Computed values

thermal ALD of CuAl2 on Al-terminated θ-CuAl2(001) from Cu(hfac)(cod), then Al(N(CH3)2)3, then H2, doses: 10 Pa for 2 s then 100 Pa for 10 s then 100 Pa for 10 s, with 5 s purges, cod: 1,5-cyclooctadiene, hfac: hexafluoroacetylacetonate by a mean-field microkinetic model on RPBE//rev-vdW-DF2 (worse than guessing on published processes) (remark: this model missed its lab check; the precursor already loosens a ligand as it lands; the model has no sink for the precursor's carbon, so any that stays limits growth; saturation is unsure, as dense layers rebuild the surface; no growth of CuAl2, with solid C favoured; that may be false, as this functional puts deposition too far uphill) => net growth per cycle (GPC) of Al at 100 °C 0.00 atoms/nm², net growth per cycle (GPC) of Cu at 100 °C 0.00 atoms/nm², net growth per cycle (GPC) of Al at 200 °C -0.0081 atoms/nm², net growth per cycle (GPC) of Cu at 200 °C 0.00 atoms/nm², net growth per cycle (GPC) of Al at 300 °C 0.00 atoms/nm², net growth per cycle (GPC) of Cu at 300 °C 0.00 atoms/nm²
gaseous Co(OH)(CO)2 by r²SCAN-D4//ωB97X-D3(BJ) (remark: the singlet is spin-contaminated, so the true gap may be twice this) => E(singlet) − E(triplet) 22.5 kJ/mol
an extra Al atom in hydrogenated amorphous silicon, with 10% H, charge +1, mean over cells by HSE06 on r²SCAN geometries (remark: not checked against measurements; a learned potential made the glass; a saddle is unconfirmed; may be too low, as a lower state was found; a lower path may be missing) => overall barrier to travel 10 Å from the most stable position 1.86 eV
ZnInGaO4 [R3m], Ag on Ga's site, ordered model, neutral by GGA-PBEsol (remark: its small supercell probably lowers the symmetry) => on-site force constant of Ag along the softest direction 12.8 eV/Å², intermediate principal on-site spring constant k_mid of silver 12.8 eV/Å², maximum principal value of the onsite force-constant tensor Φ_ii of the silver atom 29.7 eV/Å²
NbC [Fm-3m], dissolved Sb, rich limits set by the pure elements or spontaneous vacancies, ignoring other compounds by optB86b-vdW on r²SCAN geometries (remark: the same calculation in r2SCAN missed its lab check; this route is in doubt) => activation energy for Nb-vacancy-mediated diffusion at equilibrium under Nb-rich conditions, referenced to the most stable site 8.32 eV, equilibrium activation energy for diffusion by the C vacancy mechanism, relative to its most stable site (Nb-rich limit) 5.22 eV, equilibrium activation energy for diffusion by the Nb vacancy mechanism, relative to its most stable site (C-rich limit) 8.20 eV, activation energy for C-vacancy-mediated diffusion at equilibrium under C-rich conditions, referenced to the most stable site 5.60 eV
clean (10-10) surface of AlN, reaction PH3(g) → PH2* + H* (dissociative adsorption; PH2 goes to the Al atom and H to the N atom) at two bonded surface atoms (bare Al and bare N), lateral cell size 1.23 nm² by r²SCAN+rVV10 (remark: its k-points omit Γ, so the gap may be too wide) => E_HOMO − E_vac of the slab before the reaction step -5.83 eV, slab LUMO energy relative to vacuum before the reaction step -2.42 eV
V_O + 2H defect close to the a-HfO2/1L-WS2 interface, a-HfO2 side of interface 1, d = 1.1 Å by r²SCAN+rVV10 (remark: one site in one model; one charge is only metastable; the passivant doesn't stay bonded at the defect; the same calculation in HSE06 missed its lab check) => CTL (+3/+2) referenced to the VBM of single-layer WS2 -0.07 eV
a-In–Ga–Zn–O with cation ratio In:Ga:Zn = 4:1:1, Zn atom (bonded to 5 O; 2.45 Å from the defect) at interstitial H (charge -1; as a hydroxyl; nearest metals Zn at 2.5 Å, In at 2.5 Å, In at 2.7 Å, In at 2.8 Å and In at 3.0 Å) by LAK on r²SCAN geometries (remark: such values missed their lab check; a learned potential made the glass; metals trap two of the electrons, and in HSE06 such forms are almost never as stable as charge +1; includes a lasting rearrangement of the glass) => ⁶⁷Zn quadrupole coupling constant (C_Q) 18.7 MHz
ordered Ga0.875Al0.125As [F-43m], magnesium-on-gallium substitution (MgGa), ordered alloy, Wyckoff 24g, coordinated by 4 As at an average distance of 2.46 Å, most favourable growth limit, chemical potentials relative to the elemental phases of -1.28 eV (Mg) and -0.85 eV (Ga) by r²SCAN with HSE06 band edges + a hydrogenic model with r²SCAN's band mass (remark: not checked against measurements) => defect formation energy at the valence band maximum (q = 0) 1.09 eV
am-Ga2O3, Ga atom (with a share of the trapped electrons; neighbours O at 1.88, 2.01, 2.04 and 2.34 Å; nearest metal Ga at 2.64 Å; 1.67 Å from the defect) at an O vacancy (charge 0; the missing O was bonded to 3 Ga; nearest metals Ga at 1.7 Å, Ga at 1.7 Å, Ga at 2.1 Å, Ga at 3.1 Å and Ga at 3.2 Å) by LAK ΔSCF on r²SCAN geometries (remark: not checked against measurements; a learned potential made the glass) => Ga 2p XPS binding energy shift vs. the mean over Ga atoms in the defect-free film -0.77 eV
alpha-quartz GeO2 [P3121], N on O's site next to N on O's site, charge -1, spin 1/2, about C1 symmetry, nucleus: O with 2 Ge at 1.72 to 1.79 Å, 5.78 Å from the atom with the most spin by r²SCAN on HSE06 geometries (remark: this charge is never the stable one; in a test radical the isotropic part was over 25% off the all-electron value) => ¹⁷O Fermi contact term -8.74 MHz, ¹⁷O anisotropic hfi parameter (A∥ − a)/2 -1.09 MHz
baddeleyite-type HfO2, silicon–aluminum complex (SiHf–AlHf), charge 0, spin 1/2, about C1 symmetry, nucleus: Hf with 7 O at 2.02 to 2.29 Å, 2.15 Å from the atom with the most spin by PBEsol on HSE06 geometries (remark: a lower, rearranged state exists) => Voronoi atomic spin population ρ -0.001 electrons
polar o-ZrO2 co-doped on the cation sublattice with Ge (6.25%) and Ce (6.25%), zero pressure, one Zr28Ge2Ce2O64 SQS by DFT-LDA (remark: not checked against measurements) => cell parameter a 5.235 Å, b-axis length 5.034 Å, unit-cell edge c 5.046 Å
reactant complex of the gas-phase abstraction Cu(Me-amd) + Cl → Cu(CH3NC(CH3)NCH2) + HCl, doublet; Me-amd: N,N'-dimethylacetamidinate by ωB97X-D3(BJ) => r_C–H (bond cleaved in the reaction) 1.10 Å, bond order (Mayer) of the C–H bond broken on going from reactants to products 0.96, Cl–H distance (bond formed in the reaction) 4.56 Å, Mayer bond index of the Cl-H bond that the reaction creates 0.00
rhombohedral AlLaO3, nitrogen-on-oxygen substitution (NO), charge +3, C1 symmetry, local vibrational mode: the 2nd highest of 3 found about its light atoms by r²SCAN => squared amplitude of the normalized mass-weighted eigenvector on an O atom close to the defect 0.50, mode kinetic energy fraction on Al at 1.83 Å from the defect's N 0.19, KE(defect N)/KE(mode) 0.11, mode kinetic energy fraction on O at 1.46 Å from the defect's N 0.08, mode kinetic energy fraction on O at 1.50 Å from the defect's N 0.03
CH3 adsorbed on Ru(0001) precovered with 2.9 tmm per nm², 1.02 nm² cell, tmm: trimethylenemethane by rev-vdW-DF2 => shortest C–Ru bond length between adsorbate and surface 2.25 Å, maximum C-H bond length within the adsorbate 1.12 Å
amorphous gallium zinc oxide with an atomic Ga:Zn ratio of 1:5, Zn atom (with a share of the trapped electrons; neighbours O at 1.92 and 1.95 Å; nearest metal Zn at 2.48 Å; 1.55 Å from the defect) at an O vacancy (charge 0; the missing O was bonded to 4 Zn; nearest metals Zn at 1.5 Å, Zn at 1.5 Å, Zn at 1.9 Å, Zn at 2.4 Å and Zn at 3.4 Å) by r²SCAN ΔSCF (remark: not checked against measurements; a learned potential made the glass) => Zn 2p XPS binding energy shift vs. the mean over Zn atoms in the defect-free film 0.62 eV
β-ZrF4(100) with one extra ZrF4 unit, ligand transfer F* + TiCl4 → Cl* + TiFCl3, which hands Cl to the added Zr atom (originally bonded to 6 F; already with 2 Cl in place of as many F), A = 1.54 nm² per surface cell by r²SCAN+rVV10 (remark: other bonds change too) => zero-point contribution to the reaction energy with reactants and products both at infinite separation 0.00 eV
the reaction CH4* → CH3* + H* on Si-terminated tetragonal MoSi2(112) precovered with 6.5 CH3 per nm², 1.24 nm² cell by harmonic transition-state theory on r²SCAN+rVV10//rev-vdW-DF2 (remark: the same calculation in rev-vdW-DF2 missed its lab check on clean surfaces' barriers; the surface itself rearranges; the layer has a lower arrangement that the search missed; may include a further rebuilding of the surface) => log10 of the rate constant of the forward reaction in s⁻¹ at 200 °C -10.6, log10 of the rate constant of the forward reaction in s⁻¹ at 300 °C -6.9, log10 of the rate constant of the forward reaction in s⁻¹ at 400 °C -4.3
O monomer on bare GaN(10-10) by GGA-PBEsol (remark: the same calculation in r2SCAN+rVV10 missed its lab check on barriers; the program warned about an electronic state) => lowest hopping diffusion barrier 1.641 eV
beta-Si3N4, vacancy–germanium complex (VN–GeSi), most favourable atomic arrangement for each defect charge by r²SCAN (remark: not checked against measurements) => Ω_rel at q = 0 1.4 Å^3
bixbyite In2O3, selenium-on-oxygen substitution (SeO), total magnetic moment 0 μB for q = +4 and 1 μB for q = +3 by DD-r²SCAN (remark: it has rearranged away from the named sites; one charge is never the lowest (negative U); the host also self-traps holes; such values missed their lab check) => vertical optical emission energy, defect to valence band, charge +3 before capture 0.23 eV
gaseous MnOCl2, name: dichlorooxomanganese by G0W0@ωB97X-D3(BJ)//ωB97X-D3(BJ) (remark: not checked against measurements) => ionisation energy of occupied level 1, counted from the highest, degenerate levels grouped 11.2 eV, ionisation energy of occupied level 2, counted from the highest, degenerate levels grouped 11.7 eV, ionisation energy of occupied level 3, counted from the highest, degenerate levels grouped 11.9 eV, ionisation energy of occupied level 4, counted from the highest, degenerate levels grouped 12.0 eV, ionisation energy of occupied level 5, counted from the highest, degenerate levels grouped 12.4 eV, ionisation energy of occupied level 6, counted from the highest, degenerate levels grouped 12.5 eV
CN* → C* + N* on Rh(100) by rev-vdW-DF2 => d(C–N) at the transition state for the bond being cleaved 1.87 Å, magnitude of the TS imaginary frequency with the slab atoms held fixed 384 1/cm, net atomic Bader charges summed over the adsorbate in the transition state -0.95 e, ZPVE correction to the forward barrier height -0.05 eV